compound, space group, case, functional, remark, result
"vacancy-compensated Er-doped Pca2₁ HfO2, Er on 6.25% of cation sites and vacancies on 1.56% of O sites", -, "coherently strained (111) film, -2% biaxial, disorder represented by one Hf30Er2O63 quasirandom cell, single ferroelectric domain, 1-axis long, 3-axis parallel to the fluorite-referenced polarization", LDA, not checked against measurements, "d33,f along the film normal -2.43 pm/V"
TiSi2 thermal ALD (Ti(C6H6)2 → SiH4 → H2) on Si-terminated C54-TiSi2(111), -, "doses: 10 Pa for 2 s then 100 Pa for 10 s then 100 Pa for 10 s, with 5 s purges", a mean-field microkinetic model on optB88-vdW//rev-vdW-DF2 (worse than guessing on published processes), "this model missed its lab check; the model has no sink for the precursor's carbon, so any that stays limits growth; saturation is unsure, as dense layers rebuild the surface; no growth of TiSi2, with solid SiC favoured; that may be false, as this functional puts deposition too far uphill", net Si growth per cycle at 200 °C 0.00 atoms/nm²; net Ti growth per cycle at 200 °C 0.00 atoms/nm²; net Si growth per cycle at 300 °C 0.023 atoms/nm²; net Ti growth per cycle at 300 °C 0.012 atoms/nm²; net Si growth per cycle at 400 °C 0.034 atoms/nm²; net Ti growth per cycle at 400 °C 0.017 atoms/nm²
gas-phase addition Mo((CH3)3CN)2(N(CH3)2)2 + H2O → Mo((CH3)3CNH)((CH3)3CN)(N(CH3)2)2(OH), -, -, ωB97X-D3(BJ), -, entropy of reaction at 298 K and 1 bar -177.9 J/(mol K); change in zero-point energy on reaction 17.0 kJ mol⁻¹
single F-for-O substitution in an amorphous oxide with cation composition In:Ga:Zn = 1:4:1, -, "EF = EC, relative to ½F2 and ½O2, O site with neighbors Zn (1.96 Å), Zn (1.98 Å), Ga (2.02 Å) and In (2.17 Å) in the pristine host", HISS, a learned potential made the glass; not checked against measurements; one site in one model, "defect formation energy, q = +1 -0.17 eV; defect formation energy, q = -1 -0.47 eV"
a-InGaZnO (In:Ga:Zn = 1:3:6), -, "H atom (neighbours Zn at 1.59 Å (which has 3 O), Zn at 1.73 Å (4 O), Ga at 2.13 Å (3 O); nearest O at 2.43 and 2.59 Å) at an O vacancy holding one H (charge 0; as H on metal; the missing O was bonded to 1 Ga and 2 Zn; nearest metals Ga at 1.7 Å, Zn at 1.8 Å, Zn at 2.2 Å, Zn at 2.6 Å and Ga at 3.2 Å)", HSE06 on r2SCAN geometries, not checked against measurements; a learned potential made the glass; this form is never the stable one in HSE06, ¹H Fermi contact hyperfine coupling 204 MHz; principal ¹H hyperfine coupling constant of least magnitude 199 MHz; principal value of A(¹H) with the second-largest magnitude 201 MHz; largest-magnitude eigenvalue of the ¹H hyperfine matrix 210 MHz
B1 MgO, -, "Nb dopant on a Mg site, q = +3, defect density 1×10²⁰ cm⁻³, without phonon-carrier scattering", r2SCAN + T-matrix and Boltzmann transport, this method missed its lab check on dopants that give free carriers; the defect's scattering is probably a little low, "κL (300 K, defect IFC perturbation only) 42.8 W/m·K"
InGaZnO4, P2/m, "Ga-on-In antisite defect, no cation disorder, lowest-energy defect geometry at each charge", DD-r2SCAN, not checked against measurements, "relaxation volume ΔV_rel of the 0 charge state -7.0 Å3; biaxial strain coefficient of the formation energy, (001) plane, tensile strain positive, charge state q = 0 176 meV/%; strain coefficient of the formation energy for uniaxial stress along [100], tension positive, charge state q = 0 52 meV/%"
a-InGaZnO (In:Ga:Zn = 10:1:1), -, "Ga atom (bonded to 4 O at 1.82 to 1.89 Å), quenched structure 1, no defects", LAK on r2SCAN geometries, such values missed their lab check; a learned potential made the glass, ⁷¹Ga C_Q -20.6 MHz
the aqueous cleavage of the B-O bond of [B(OH)F2-OSiH3]⁻ (a cluster model of borosilicate glass) by OH⁻, -, "3 further explicit waters, etchant at 1 mol/L, dissociative path", DLPNO-CCSD(T)/CBS//B3LYP-D4 plus ωB97M-V/SMD solvation, this method missed its lab check; continuum solvation is poor at so high a charge, "Gibbs free energy of association of the separated reactants into the reactant complex at 25 °C 33.1 kJ mol⁻¹; Gibbs energy of the first transition state relative to the separated reactants (B-O breaks, 25 °C) 92.2 kJ/mol; G_INT − ΣG(isolated reactants) at 25 °C for the bond-broken intermediate with the vacated site unoccupied 68.3 kJ mol⁻¹; ΔG(TS2, B–O formation + H transfer) vs. separated reactants at 25 °C 95.0 kJ mol⁻¹; G(product complex) − G(separated reactants) at 25 °C 11.2 kJ mol⁻¹"
gaseous GaEt3(AsH3), -, -, PBE0-D3(BJ), -, permanent dipole moment 1.85 D; E(HOMO) -6.55 eV; calculated ΔE_HOMO-LUMO 5.94 eV; E_ZPVE 570.6 kJ mol⁻¹; standard molar entropy at 298 K 528 J/(mol K); harmonic frequency of the strongest IR band 3077 cm-1
gas-phase reaction CH3C(O)CHCCH2 → CH3CO + CH2CCH, -, -, r2SCAN+rVV10//PBE0-D3(BJ), not checked against measurements, molar reaction enthalpy at 298 K 302.7 kJ mol⁻¹
a-InGaZnO (In:Ga:Zn = 1:3:2), -, "Zn atom (bonded to 4 O; 2.79 Å from the defect) at interstitial H (charge -1; as H on metal; nearest metals Ga at 1.6 Å, Ga at 2.5 Å, Zn at 2.8 Å, Zn at 2.9 Å and Zn at 3.4 Å)", r2SCAN, "not checked against measurements; a learned potential made the glass; usually not the lowest form at this charge; includes a lasting rearrangement of the glass; without the cell's charged background, about 0.2 eV higher per unit of positive charge; with the core hole its sign may differ", initial-state zinc 1s core-electron binding energy minus its mean value in the film without defects 0.01 eV; initial-state ΔBE(Zn 1s) vs. the same atom without the defect 0.05 eV